initially bare rutile SnO2(110), after replacing 0.8 O per nm² by S, reaction O(surface) + 1/2 S2(g) → S(surface) + 1/2 O2(g), 1.29 nm² cell
functional: RPBE//r²SCAN+rVV10
remark: not checked against measurements; sensitive to the slab's thickness
integral reaction energy at this coverage, averaged from zero coverage: 1.06 eV

hexagonal La$_2$O$_3$(0001) + 0.8 HF/nm² (adsorbed on the bare surface), reaction HF(g) → HF(surface, split or whole), 1.20 nm² cell
functional: HSE06//r²SCAN+rVV10
remark: not checked against measurements; a rebuilt layer, which a real surface needn't reach
integral reaction energy at this coverage, averaged from zero coverage: -1.58 eV

fluorinated anatase TiO$_2$(001) (4.7 nm⁻² terminal F) after O→F exchange of 1.6 O nm⁻², 2 F per O, reaction O(surface) + 2 HF(g) → 2 F(surface) + H2O(g), 1.28 nm² cell
functional: rev-vdW-DF2//r²SCAN+rVV10
remark: not checked against measurements; a rebuilt layer, which a real surface needn't reach
integral reaction energy at this coverage, averaged from zero coverage: -1.26 eV
coverage-averaged reaction energy, 0.8 nm⁻² → this coverage: -1.22 eV

I-covered (7.7 per nm²) rearranged C54-TiSi$_2$(001), starting from the bare surface, reaction I(g) → I(surface), 1.57 nm² cell
functional: rev-vdW-DF2//r²SCAN+rVV10
remark: not checked against measurements; a rebuilt layer, which a real surface needn't reach
integral reaction energy at this coverage, averaged from zero coverage: -2.67 eV

S adsorbed on clean Si(100)-p(2×2) with tilted dimers, 10.2 atoms/nm², reaction H2S(g) → S(surface) + H2(g), 1.18 nm² cell
functional: rev-vdW-DF2//r²SCAN+rVV10
remark: r2SCAN+rVV10 missed its lab check on metals; a rebuilt layer, which a real surface needn't reach
integral reaction energy at this coverage, averaged from zero coverage: -1.40 eV

I/ZrN(100) with 2.4 I atoms nm⁻² adsorbed on the originally clean surface, reaction HI(g) → I(surface) + 1/2 H2(g), 0.84 nm² cell
functional: r²SCAN+rVV10
remark: not checked against measurements
integral reaction energy at this coverage, averaged from zero coverage: -2.65 eV

β-Si3N4(10-10) with 4.5 NH2 and 4.5 NH per nm², after adsorbing 0.8 HCl per nm², reaction HCl(g) → HCl(surface, split or whole), 1.32 nm² cell
functional: HSE06//r²SCAN+rVV10
remark: not checked against measurements
integral reaction energy at this coverage, averaged from zero coverage: -1.28 eV

Ge(100)-(2×1):Cl (one Cl on each dimer atom) with 4.7 Cl per nm² replaced by F, reaction Cl(surface) + 1/2 F2(g) → F(surface) + 1/2 Cl2(g), 1.28 nm² cell
functional: HSE06//r²SCAN+rVV10
remark: r2SCAN+rVV10 missed its lab check on metals
integral reaction energy at this coverage, averaged from zero coverage: -1.59 eV

Si–Co–Si-terminated CoSi$_2$(111) dosed from the pristine state to 3.6 adsorbed N per nm², reaction 1/2 N2(g) → N(surface), 1.10 nm² cell
functional: RPBE//r²SCAN+rVV10
remark: not checked against measurements; a rebuilt layer, which a real surface needn't reach; this coverage is unstable against its neighbours, or a lower structure was missed
integral reaction energy at this coverage, averaged from zero coverage: 0.15 eV
coverage-averaged reaction energy, 0.9 nm⁻² → this coverage: 0.07 eV

initially clean Ir(100) after adsorption of 0.9 S atoms per nm², reaction S(g) → S(surface), 1.18 nm² cell
functional: RPBE//r²SCAN+rVV10
remark: r2SCAN+rVV10 missed its lab check
integral reaction energy at this coverage, averaged from zero coverage: -5.36 eV

initially bare Nb(110), after adsorbing 13.0 I per nm², reaction HI(g) → I(surface) + 1/2 H2(g), 0.92 nm² cell
functional: r²SCAN+rVV10
remark: this method missed its lab check; a rebuilt layer, which a real surface needn't reach
integral reaction energy at this coverage, averaged from zero coverage: -1.74 eV

initially bare NiSi(010), in the setting Pnma, whose b is the shortest axis, after adsorbing 14.2 N per nm², reaction N(g) → N(surface), 1.13 nm² cell
functional: RPBE//r²SCAN+rVV10
remark: not checked against measurements; a rebuilt layer, which a real surface needn't reach; the starting surface has a lower form
integral reaction energy at this coverage, averaged from zero coverage: -5.36 eV

initially bare 4H-SiC(11-20), after adsorbing 1.9 Br per nm², reaction 1/2 Br2(g) → Br(surface), 1.07 nm² cell
functional: r²SCAN+rVV10
remark: this method missed its lab check on metals
integral reaction energy at this coverage, averaged from zero coverage: -1.95 eV

Cl/GaN(10$\bar{1}$0) with 12.2 Cl atoms nm⁻² adsorbed on the originally clean surface, reaction 1/2 Cl2(g) → Cl(surface), 0.99 nm² cell
functional: RPBE//r²SCAN+rVV10
remark: not checked against measurements; a rebuilt layer, which a real surface needn't reach
integral reaction energy at this coverage, averaged from zero coverage: -0.99 eV
coverage-averaged reaction energy, 8.1 nm⁻² → this coverage: -0.56 eV

AlN(0001) (0.75 ML NH$_2$ and 0.25 ML NH$_3$ filling the Al top sites) + 1.0 HCl adsorbed per nm², reaction HCl(g) → HCl(surface, split or whole), 1.00 nm² cell
functional: rev-vdW-DF2//r²SCAN+rVV10
remark: not checked against measurements; a rebuilt layer, which a real surface needn't reach; the polar slab has an unscreened field
integral reaction energy at this coverage, averaged from zero coverage: -1.36 eV

initially clean Ru(10$\bar{1}$0) after adsorption of 4.4 F atoms per nm², reaction F(g) → F(surface), 0.92 nm² cell
functional: rev-vdW-DF2//r²SCAN+rVV10
remark: r2SCAN+rVV10 missed its lab check; its electronic state is in doubt; r2SCAN+rVV10's magnetism here may be an artefact
integral reaction energy at this coverage, averaged from zero coverage: -4.53 eV